Simulation summary

Formula & Symmetry & System & Method & Remark & Result \\
\hline
MoAl$_{5}$ & No. 167 & - & GGA-PBE & - & density of states within about 0.4 eV of the Fermi level 0.255 states/eV per atom \\
LCO & P4/mmm & - & GGA-PBE & - & density of states within about 0.4 eV of the Fermi level 0.659 states/eV per atom; spin polarisation near the Fermi level -52.85 %; largest spin moment on one atom 1.896 μB \\
WCo$_{2}$ & No. 227 & - & r²SCAN & - & density of states within about 0.4 eV of the Fermi level 1.054 states/eV per atom; spin polarisation near the Fermi level -29.21 %; largest spin moment on one atom 1.893 μB \\
TaHf$_{5}$CN$_{5}$ & No. 156 & neutral C interstitial (C$_\text{i}$), 36-atom cell & r²SCAN & - & density of states within about 0.4 eV of the Fermi level 0.245 states/eV per atom \\
HfZr3TiN5 & R3m & - & DFT-LDA & - & density of states within about 0.4 eV of the Fermi level 0.323 states/eV per atom \\
Co$_{4}$Ag$_{3}$Pd & No. 166 & - & WC & - & density of states within about 0.4 eV of the Fermi level 1.175 states/eV per atom; spin polarisation near the Fermi level -75.23 %; largest spin moment on one atom 1.794 μB \\
ordered Ga$_{0.5}$Al$_{0.5}$P$_{0.5}$Sb$_{0.5}$ & No. 160 & P-site O (O$_\text{P}$), 1 in 7 & GGA-PBEsol & - & density of states within about 0.4 eV of the Fermi level 0.135 states/eV per atom \\
GeSi3C3Sn & P3m1 & - & TPSS & - & density of states within about 0.4 eV of the Fermi level 0.127 states/eV per atom \\
TaNb$_{2}$P$_{3}$ & No. 187 & neutral P-on-Nb antisite (P$_\text{Nb}$), 24-atom cell & GGA-PBE & - & density of states within about 0.4 eV of the Fermi level 0.375 states/eV per atom \\
In2Ga4AsSb5 & Pm & Si substituting for In (next to 4 Sb), 1 in 4 & r²SCAN & doubtful & density of states within about 0.4 eV of the Fermi level 0.134 states/eV per atom \\
Mo6IrCu & P4/mmm & - & GGA-PBE & - & density of states within about 0.4 eV of the Fermi level 0.848 states/eV per atom \\
Ta$_{6}$AlSiC$_{4}$ & No. 187 & C-site N (N$_\text{C}$) (site 1 of 2), 1 in 16 & r²SCAN & - & density of states within about 0.4 eV of the Fermi level 0.324 states/eV per atom \\
ordered PtSSe$_{0.5}$Te$_{0.5}$ & No. 6 & Te-site Br (Br$_\text{Te}$), 1 in 4 & PBE+D3(BJ) & - & density of states within about 0.4 eV of the Fermi level 0.303 states/eV per atom \\
ordered Sn$_{0.125}$Ge$_{0.875}$ & No. 25 & neutral Ge-on-Sn antisite (Ge$_\text{Sn}$), 32-atom cell & GGA-PBE & - & density of states within about 0.4 eV of the Fermi level 0.057 states/eV per atom \\
Ti2HfCN2 & P3m1 & neutral B interstitial, 24-atom cell & vdW-DF2 & - & density of states within about 0.4 eV of the Fermi level 0.310 states/eV per atom \\
Ca$_{2}$SnGe$_{2}$ & No. 127 & neutral Sn-on-Ca antisite (Sn$_\text{Ca}$), 30-atom cell & GGA-PBEsol & - & density of states within about 0.4 eV of the Fermi level 0.406 states/eV per atom \\